Zr6NbAl5 in P2/m by DFT-r2SCAN -> spectral width of the indefinite-permittivity range 0.00 eV, interband ε2 averaged over 800–2500 nm 45
MgPtZn in Amm2 by DFT-r2SCAN -> spectral width of the indefinite-permittivity range 0.00 eV, interband ε2 averaged over 800–2500 nm 38
Ac2Ni2In in Cmmm by DFT-r2SCAN -> spectral width of the indefinite-permittivity range 0.00 eV, interband ε2 averaged over 800–2500 nm 40
Sc₄Cu₂Ga₅ in P2/m by DFT-r2SCAN -> spectral width of the indefinite-permittivity range 0.00 eV, interband ε2 averaged over 800–2500 nm 37
Sc₆C₂PSe₃ in C2/m by DFT-r2SCAN -> spectral width of the indefinite-permittivity range 0.02 eV, interband ε2 averaged over 800–2500 nm 0.83
Zr2Co2Si in C2/c by DFT-r2SCAN -> spectral width of the indefinite-permittivity range 0.00 eV, interband ε2 averaged over 800–2500 nm 45
La2NiGa10 in I4/mmm by DFT-r2SCAN -> spectral width of the indefinite-permittivity range 0.00 eV, interband ε2 averaged over 800–2500 nm 44
Rh₅Ir₂Pt in I4/mmm by DFT-r2SCAN -> spectral width of the indefinite-permittivity range 0.00 eV, interband ε2 averaged over 800–2500 nm 77